First-principles data

With PBEsol, we obtain for Cd4Te3Se in P-43m ((001)-plane biaxial strain: +0.8%) a directional harmonic mean hole mass ⟨1/m_h*⟩⁻¹ of 0.135 m₀, an energy difference ΔE with respect to the unstrained lattice of 0.468 meV per atom and a mean in-plane stress σ_∥ (positive = tensile) of 0.329 GPa. With r2SCAN, we obtain for Zr2SrBaAs4O16 in C2/m (+1.2% [010]/[001] shear strain) (remark: doubtful: the differences between the cells may be largely numerical noise or rounding) an electron band mass of 0.98 m₀. With SCAN+rVV10, we obtain for the Hf-Co-Ga compound HfCo2Ga in Pm-3m a density of states within about 0.4 eV of the Fermi energy of 0.392 states/eV per atom, a degree of spin polarisation around E_F of 17.31 % and a largest on-site spin moment of 0.986 Bohr magnetons. Calculations on CB4Cl6O in R3m (at p = 4 GPa) with HSE06+BSE yield an electron–hole binding energy of the lowest direct excitonic state of 1.701 eV and a refractive index at λ = 589 nm from the Bethe–Salpeter equation of 2.007. Calculations on MgRh4CoGa2 in P4/mmm with HISS yield a density of states within about 0.2 eV of the Fermi energy of 0.242 states/eV per atom, a degree of spin polarisation around E_F of -0.68 % and a largest on-site spin moment of 2.529 Bohr magnetons. With PBEsol, we obtain for the Ti-W compound Ti4W5 in P-3m1 ((10-10)-plane biaxial strain: +2%) a cell volume per atom of 15.8 Å³/atom. Calculations on LaSc3As4Se4 in Pm with MACE-MPA-0 (machine-learned potential) yield a cell volume per atom of 21.6 Å³/atom. Calculations on HfTiNi2Ge4 in P4mm with PBEsol yield a calculated VBM–CBM gap of 0.00 eV. With r²SCAN50, we obtain for Li2ZnTi3O8 in P213 (+1.6% biaxial strain in the (001) plane) a calculated VBM–CBM gap of 8.44 eV. With PBEsol, we obtain for FeCo3Cd4 in P4/mmm a density of states within about 0.2 eV of the Fermi energy of 1.605 states/eV per atom, a degree of spin polarisation around E_F of -80.02 % and a largest on-site spin moment of 2.594 Bohr magnetons. Calculations on NiZrO3 in R-3 with MACE-MPA-0 (machine-learned potential) yield a cell volume per atom of 11.8 Å³/atom. With r2SCAN, we obtain for GaAl2InP3Sb in Imm2 a directional harmonic mean hole mass ⟨1/m_h*⟩⁻¹ of 0.238 m₀ and a relative energy E_rel (reference: Pm ordering) of -1.686 meV per atom.